Calculated properties

Calculations on AlCdSbSe (space group R3m) (-2% biaxial strain in the (0001) plane) with CAM-B3LYP yield a computed minimum vertical band gap of 3.648 eV, an elastic strain energy of 8.534 meV atom⁻¹ and a direction-averaged in-plane stress σip (positive for tension) of -2.417 GPa.
With TPSS, we obtain for wurtzite CdSe (+2% biaxial strain in the (10-10) plane, other dimensions held) an elastic strain energy of 6.774 meV atom⁻¹ and a direction-averaged in-plane stress σip (positive for tension) of 1.852 GPa.
Calculations on ZrTe2Cl2 (space group C2/m) with rVV10 yield a formation enthalpy of -1.23 eV per atom.
Calculations on TiSc2C2 (space group C2/c) with r²SCAN+SOC yield a formation enthalpy of -0.77 eV per atom.